Calculated properties

When BiCuSr(11-20) (P63/mmc) (9.2-Å-thick slab) is calculated with DFT (r2SCAN), the electron affinity is 3.06 eV.